Calculated properties

## unsupported 4-cation-layer ZrO2 (110) slab cleaved from the centrosymmetric orthorhombic Pbcn phase, indexed on a 5.0 × 5.6 × 5.2 Å cell, bare
r²SCAN on r²SCAN+rVV10 geometries results
remark: not checked against measurements
energy of the uncleaved crystal above the bulk monoclinic phase (space group P21/c): 125.9 meV per cation